(0001) face of wurtzite-structure ZnO after hydroxylation, carrying 5.6 OH bridges per nm², S atom (bonded to 2 H, and to Zn of the surface) of intact adsorbed H2S, coverage 0.92 per nm² by r2SCAN ΔSCF on r2SCAN+rVV10 geometries (remark: not checked against measurements; the slab has an unscreened polarization field; at best metastable, as a reacted form is lower; a bond of the surface opens) => core-level S 2p3/2 binding-energy shift (relative to S bonded to 2 H in gaseous H2S) -2.34 eV, initial-state part of the S 2p3/2 shift (relative to S bonded to 2 H in gaseous H2S) -0.22 eV, final-state (screening) part of the S 2p3/2 shift (relative to S bonded to 2 H in gaseous H2S) -2.12 eV
ZrHfO4 in Pc, no. 7, Y-W pair (Y_Hf–W_Hf), polar orthorhombic phase, Hf and Zr in alternate (001) planes, charge -1, spin 1, about C1 symmetry, nucleus: O with 1 W at 2.10 Å, 2 Zr at 2.17 to 2.25 Å and 1 Hf at 2.23 Å, 2.1 Å from the atom with the most spin by PBEsol on HSE06 geometries => isotropic ¹⁷O hyperfine coupling a 1.74 MHz, axial ¹⁷O hyperfine coupling b (A∥ = a + 2b) 1.84 MHz, quadrupole coupling eQVzz/h of ¹⁷O 1.50 MHz, net spin on the atom (in its Voronoi cell) 0.066 electrons
Cr adatom on Au(100) by transition-state theory on RPBE with r2SCAN+rVV10's prefactor (remark: the same calculation in r2SCAN+rVV10 missed its lab check on barriers) => rate per path of hopping in the easiest direction (25 °C) 31 s⁻¹, rate per path of hopping in the easiest direction (100 °C) 5300 s⁻¹, rate per path of hopping in the easiest direction (250 °C) 1.9e+06 s⁻¹, rate per path of hopping in the easiest direction (400 °C) 4.8e+07 s⁻¹
amorphous Ga-Zn oxide (Ga:Zn = 1:1), Ga atom (with a share of the trapped electrons; neighbours O at 1.87, 1.92 and 2.12 Å; nearest metal Ga at 2.59 Å; 4.32 Å from the defect) at interstitial H (charge -1; as a hydroxyl; nearest metals Zn at 2.2 Å, Zn at 2.4 Å, Ga at 2.5 Å, Ga at 3.0 Å and Ga at 3.0 Å) by r2SCAN ΔSCF (remark: not checked against measurements; a learned potential made the glass; metals trap two of the electrons; includes a lasting rearrangement of the glass; without the cell's charged background, about 0.2 eV higher per unit of positive charge) => core-level Ga 2p binding-energy shift (relative to its element's mean in the defect-free film) 0.06 eV
cubic (B1) Zn0.67Mg0.33O with 4.17% Li on the cation sublattice and 2.08% compensating vacancies on the O sublattice, stress-free, one quasi-random Zn30Mg16Li2O47 cell by LDA (remark: not checked against measurements) => lattice constant a 4.190 Å
water-induced Ga–As bond scission in aqueous Ga(OH)2(H2O)-AsH2 (a molecular model of GaAs), no further explicit waters, etchant at 1 mol/L, hydrolysis by PBE0-D3(BJ)/SMD//B3LYP-D4 (remark: this method missed its lab check; includes the metal's uptake of water; the metal may hold too few waters) => Gibbs energy of the second transition state relative to the separated reactants (Ga-As breaks, 25 °C) 37.5 kJ/mol
2H-MoTe2 (P63/mmc) with Os on 4.17% of the Mo sites (5.4×10²⁰ cm⁻³), bulk layered crystal, periodic array of neutral dopants, at the undoped r2SCAN+rVV10 lattice, site symmetry mm2, no spin-orbit coupling by HSE06 on r2SCAN+rVV10 geometries (remark: not checked against measurements) => shift on doping of the lowest level into which the valence band edge splits -0.064 eV, spectral weight of the lowest level into which the valence band edge splits 85 %, shift on doping of the second-lowest level into which the valence band edge splits 0.138 eV, spectral weight of the second-lowest level into which the valence band edge splits 10 %
NbSi2 in P6222, no. 180, Al in solid solution, rich limits set by the pure elements or spontaneous vacancies, ignoring other compounds by PBEsol on r2SCAN geometries (remark: not checked against measurements) => equilibrium activation energy of diffusion as an interstitial, from its most stable site (Nb-rich) 4.78 eV, equilibrium activation energy of diffusion as an interstitial, from its most stable site (Si-rich) 3.79 eV
m-ZrO2, Ge-F pair (Ge_Zr–F_O), charge 0, spin 1/2, on the O site with 3 Zr at a mean 2.09 Å, about C1 symmetry, nucleus: O with 1 Ge at 1.83 Å and 2 Zr at 2.07 to 2.17 Å, 1.83 Å from the atom with the most spin by r2SCAN on HSE06 geometries (remark: this charge is never the stable one) => quadrupole coupling eQVzz/h of ¹⁷O -3.83 MHz, net spin on the atom (in its Voronoi cell) 0.067 electrons
O vacancy occupied by a single H atom in amorphous In-Si-Zn-O (In:Si:Zn = 3:1:2), mean over sites by HSE06 (relaxed in HSE06) (remark: a learned potential made the glass; not checked against measurements; the RPA puts such levels lower in energy; some of its traps are shallow in r2SCAN, and may ionise in a larger cell; at some sites another trap is over 1 eV lower) => transition level below conduction band (+1/-1) -0.56 eV, transition level below conduction band (+1/-1, after any downhill hop at each charge) -0.74 eV
InAlP2:O (space group P-4m2) with O substituting 3.12% of P, [O_P] = 6.8×10²⁰ cm⁻³, ordered alloy, periodic array of neutral dopants, at the undoped r2SCAN lattice, no spin-orbit coupling by r2SCAN (remark: not checked against measurements) => share of the conduction band edge on O 0.5 %, spin splitting of the conduction band edge (minority minus majority) 0.012 eV
bare (111)-oriented nickel surface, ordered monolayer of the alkyne C20H38 (R-C≡CH → RCC* + ½ H2, R = octadecyl), 3.85 molecules per nm², 1 per cell by BEEF-vdW on rev-vdW-DF2 geometries (remark: not checked against measurements; uncertain by about 0.2 μB) => change in the ferromagnetic slab's spin moment on coating -1.2 μB per molecule